{"formula": "Al4 Pt1", "sg": "I4/m, no. 87", "xc": "DFT-PBEsol", "formation energy per atom [eV atom⁻¹]": -0.38}